{"formula": "SrZn2GaSn", "sg": "Imm2", "xc": "optB88-vdW", "formation energy per atom [eV/atom]": -0.34}
{"formula": "TlMgGaCl6 (thallium magnesium gallium chloride)", "sg": "P312", "xc": "PET-OMat-S (machine-learned potential)", "formation energy per atom [eV/atom]": -1.52}
{"formula": "PbBiO2F", "sg": "P2_1/m", "xc": "DFT (LDA)", "remark": "doubtful: it includes the strain energy of another functional's geometry", "formation energy per atom [eV/atom]": -1.83}
{"formula": "Li2CaCd2Te4 (lithium calcium cadmium telluride)", "sg": "C2/m", "xc": "DFT (r2SCAN)", "formation energy per atom [eV/atom]": -0.96}
{"formula": "VPd2Zn intermetallic", "sg": "P4/mmm", "xc": "mBEEF", "formation energy per atom [eV/atom]": -0.44}
{"formula": "Ta2Mo2CN", "sg": "Pm", "xc": "hybrid DFT (HSE06)", "remark": "doubtful: it includes the strain energy of another functional's geometry", "formation energy per atom [eV/atom]": -0.48}
{"formula": "TeSeO4", "sg": "Ima2", "xc": "PBEsol+D3(BJ)", "remark": "doubtful: it includes the strain energy of another functional's geometry", "formation energy per atom [eV/atom]": -0.97}
{"formula": "CoNi5", "sg": "P-6m2", "xc": "DFT (r2SCAN)", "formation energy per atom [eV/atom]": 0.02}
{"formula": "BeCd2HgSe4", "sg": "Pmm2", "xc": "DFT-PBEsol", "formation energy per atom [eV/atom]": -0.49}
{"formula": "V2IrRh5 intermetallic", "sg": "I4/mmm", "xc": "PET-OMAD-S (machine-learned potential)", "formation energy per atom [eV/atom]": -0.42}
{"formula": "NaGeP", "sg": "R3m", "xc": "DFT-PBEsol", "formation energy per atom [eV/atom]": -0.29}
{"formula": "Tl2TeCl2Br4", "sg": "I4/m", "xc": "DFT (r2SCAN)", "formation energy per atom [eV/atom]": -0.87}